Within PBEsol, tetragonal AuNbZr2 (110) [P4/mmm] (4.8-Å-thick slab) is found to have a vacuum work function of 4.0 eV.